{"compound": "Al7P6As", "space_group": "Cm", "system": "neutral aluminum vacancy defect (site 3 of 7), relative to the pure elements, supercell of 42 atoms", "method": "MACE-MPA-0 (machine-learned potential)", "formation energy E_f [eV]": 3.57}
{"compound": "Y2O2Te(100)", "space_group": "I4/mmm", "system": "3.9 Å thick", "method": "r²SCAN", "remark": "doubtful: it includes the strain energy of another functional's geometry", "surface energy γ [J m⁻²]": 0.99}
{"compound": "WAu2S4", "space_group": "P-42m", "method": "PBE+D3(BJ)", "remark": "without LO-TO splitting", "ω_max(Γ) [cm-1]": 424}
{"compound": "Al2Ga2SiO8", "space_group": "C2/m", "system": "neutral aluminum vacancy defect, 26-atom supercell", "method": "PBEsol", "average outward breathing displacement of the defect's nearest neighbours [Å]": 0.158, "displacement d_max of the most displaced host atom [Å]": 0.242}
{"compound": "Al4P3As", "space_group": "Cm", "method": "PBE", "harmonic average of the effective mass of holes over crystal directions [m_e]": 0.323}
{"compound": "Pb7La3(100)", "space_group": "Cmmm", "system": "9.5 Å thick", "method": "PBEsol", "mean nearest-neighbour distance [Å]": 3.267, "geometric slab thickness excluding atomic radii [Å]": 7.754, "closest atom–atom distance [Å]": 3.110}
{"compound": "GaFeCl6", "space_group": "R3", "system": "sheet, 2L", "method": "LDA", "magnetization M [μ_B/atom]": 0.55}
{"compound": "Mg2NaKAs2", "space_group": "P4mm", "method": "r²SCAN+D4", "theoretical largest spacing between adjacent energy levels near the Fermi level [eV]": 1.574, "theoretical energy gap between occupied and unoccupied states [eV]": 1.574}
{"compound": "MoW2GeSi5", "space_group": "Fmm2", "system": "neutral silicon vacancy defect (next to 3 Ge, 3 Mo, 2 Si and 2 W), relative to the pure elements, supercell of 27 atoms", "method": "PBEsol", "remark": "doubtful: it includes the strain energy of another functional's geometry", "formation energy E_f [eV]": 2.53}
{"compound": "Cu2Ni(010)", "space_group": "Immm", "system": "14.1 Å thick", "method": "PBEsol", "surface energy γ [J m⁻²]": 2.19}
{"compound": "SiO2(010)", "space_group": "Cc", "system": "4.4 Å thick", "method": "HSE06@PBE", "electron affinity (EA) [eV]": 2.40, "measured": "SiO2 (amorphous): electron affinity = 0.9 eV (298 K)"}
{"compound": "Zr2SrBaO6(100)", "space_group": "I-42m", "system": "8.7 Å thick", "method": "PBEsol", "electron affinity (EA) [eV]": 2.23}